We ran r2SCAN on Mg2SSe in #160 and found that its computed band gap E_g is 3.46 eV.
We ran r2SCAN on TiTa3NbC5 in R3m (-1% uniaxial strain along [0001]) and found that its near-Fermi-level density of states (DOS, window half-width ≈ 0.2 eV) is 0.272 states/eV per atom.
When InY3Al2N6 in #156 is calculated with SevenNet-0 (machine-learned potential) (remark: without LO-TO splitting), the maximum zone-center phonon frequency (no LO-TO splitting) is 695 cm-1.
When SnSiC2 in #186 (-1.5% uniaxial strain along [0001], other dimensions held) is calculated with PBE, the softest optical mode frequency at q = 0 (negative if unstable) is 83.34 cm-1 and the average ε_∞ is 8.329.